Calculated properties

| Compound | Space group | System | Functional | Remark | Smallest-magnitude principal value of the ⁶⁹Ga hyperfine tensor [MHz] | ⁶⁹Ga principal hyperfine coupling constant (second largest in magnitude) [MHz] | ⁶⁹Ga A-tensor eigenvalue of largest magnitude [MHz] |
|---|---|---|---|---|---|---|---|
| wurtzite GaN | P63mc | Mg on Ga's site, charge 0, spin 1/2, about C1 symmetry, nucleus: Ga with 4 N at 1.91 to 1.96 Å, 1.91 Å from the atom with the most spin, mean of 2 alike, the higher in isotropic coupling's size of 2 such | hybrid DFT (HSE06) | may not be the lowest state of this charge; the cell is far too small for this state; the isotropic part lacks core polarization | -33.7 | -37.3 | -38.6 |